{"formula": "orthorhombic Ba1 Ca1 Sb3", "sg": "Pnna, #52", "case": "(001) surface", "xc": "r2SCAN+rVV10", "workfunction [eV]": 3.49}
{"formula": "cubic Ba1 Bi1 In1 O6 Sr1", "sg": "F-43m, #216", "xc": "B3LYP", "computed minimum direct band gap [eV]": 1.17, "crystallographic density D_x [g/cc]": 7.05, "decomposition energy ΔE_d (compound minus competing phases) [meV atom⁻¹]": 52}
{"formula": "triclinic Fe15 Pt40 Re1", "sg": "P1, #1", "xc": "r2SCAN", "atomic volume [Å³/atom]": 14.7}
{"formula": "Rh2Pt5", "sg": "C2/m", "xc": "r2SCAN", "atomic volume [Å³/atom]": 14.9}
{"formula": "hexagonal Ag1 C2 Ga1 Ti4", "sg": "P-6m2, #187", "xc": "r2SCAN", "remark": "the magnetic order is undecided", "magnetic moment per atom [μB per atom]": 0.07}
{"formula": "monoclinic TiS3 (titanium trisulfide)", "sg": "P2_1/m, #11", "xc": "optB86b-vdW", "crystallographic density D_x [g/cc]": 3.25, "decomposition energy ΔE_d (compound minus competing phases) [meV atom⁻¹]": -42, "measured": "density 3.25 g/cm³ (x-ray)"}
{"formula": "hexagonal Gd1 In1 Zn1", "sg": "P6_3/mmc, #194", "xc": "r2SCAN", "maximum atomic magnetic moment μ_max [Bohr magnetons]": 7.28, "magnetization [T]": 1.28, "magnitude of the spin polarisation P at the Fermi energy [%]": 1, "energetic preference for ferromagnetism over the lowest-lying alternative ordering [meV per magnetic atom]": 16}
{"formula": "orthorhombic Cu1 Ge3 Y2", "sg": "Fmmm, #69", "xc": "r2SCAN+rVV10", "shear modulus μ [GPa]": 64, "modulus of elasticity [GPa]": 156}
{"formula": "AgCuInGaTe4", "sg": "I-4", "xc": "HSE06 with spin-orbit coupling where it matters, averaged at 300 K, over all directions", "direction-averaged hole mass from HSE06 [m₀]": 0.42}
{"formula": "Sr16Hg16Cd32O", "sg": "C2/m", "case": "no spin", "xc": "r2SCAN", "crystallographic density D_x [g/cc]": 8.02, "E_coh per atom [eV per atom]": 1.55, "D(E_F) [per eV per atom]": 0.485}
{"formula": "hexagonal Ge2 Mn1 Ni3", "sg": "P6_3/mmc, #194", "xc": "r2SCAN", "formation enthalpy [eV per atom]": -0.27}
{"formula": "Ca2SnBr6", "sg": "R-3m", "xc": "G0W0@r2SCAN (with r2SCAN's spin-orbit coupling added)", "computed smallest direct gap from G0W0 with spin-orbit coupling [eV]": 4.10, "computed difference between the direct and fundamental band gaps (G0W0+SOC) [eV]": 0.23}
{"formula": "rhombohedral Au1 Nb4", "sg": "R-3m, #166", "case": "(01-15) surface", "xc": "r2SCAN", "specific surface energy [J m-2]": 1.98}
{"formula": "trigonal As2 Mg1 O6", "sg": "P-31m, #162", "xc": "r2SCAN", "crystallographic density D_x [g/cc]": 5.01, "decomposition energy ΔE_d (compound minus competing phases) [meV atom⁻¹]": -49, "E_coh per atom [eV per atom]": 4.49}
{"formula": "Ag5Au4", "sg": "I4/mmm", "xc": "r2SCAN", "atomic volume [Å³/atom]": 17.4}
{"formula": "orthorhombic Ca4 Ga3 Ge1", "sg": "Pmm2, #25", "case": "(001) surface", "xc": "r2SCAN", "H adsorption energy (r2SCAN) [eV]": -0.46, "O adsorption energy (r2SCAN) [eV]": -1.75, "difference in adsorption energies (H minus O) at the r²SCAN level [eV]": 1.29}
{"formula": "Hf5Ga4", "sg": "Pnma", "xc": "r2SCAN", "crystallographic density D_x [g/cc]": 11.37, "decomposition energy ΔE_d (compound minus competing phases) [meV atom⁻¹]": 41, "E_coh per atom [eV per atom]": 5.32, "D(E_F) [per eV per atom]": 0.76}
{"formula": "rhombohedral B144 Mg15 N16 Pb1", "sg": "R3m, #160", "xc": "r2SCAN", "magnetic moment per atom [μB per atom]": 0.00}
{"formula": "hexagonal Na1 Nb1 O2", "sg": "P6_3/mmc, #194", "xc": "r2SCAN", "crystallographic density D_x [g/cc]": 5.65, "decomposition energy ΔE_d (compound minus competing phases) [meV atom⁻¹]": -90, "E_coh per atom [eV per atom]": 5.76}
{"formula": "CaZn7O8", "sg": "P3m1", "xc": "r2SCAN", "shear modulus μ [GPa]": 36, "modulus of elasticity [GPa]": 98}
{"formula": "rhombohedral Ge4 Pt3", "sg": "R-3m, #166", "case": "N_i", "xc": "r2SCAN", "remark": "with the framework broken", "E_bind (single N interstitial) [eV]": -1.64}
{"formula": "cubic Be1 Te4 Zn3", "sg": "P-43m, #215", "xc": "r2SCAN+rVV10", "remark": "no self-trapped carrier was found", "self-trapping energy of the hole polaron [eV]": 0.00}
{"formula": "rhombohedral Ba1 Gd1 O3", "sg": "R-3c, #167", "case": "(10-14) surface", "xc": "r2SCAN", "specific surface energy [J m-2]": 0.63}
{"formula": "B2 TiRu", "sg": "Pm-3m, #221", "case": "(110) surface", "xc": "the study of adsorption in HSE06+D4 (starting from r2SCAN's structures)", "CO adsorption energy (HSE06+D4) [eV]": -2.519}